| Crystal | Space group | Method | PBEsol ⟨F⟩ of Cu [N/m] |
|---|---|---|---|
| orthorhombic KTb2CuS4 | Cmcm | PBEsol, harmonic | 73 |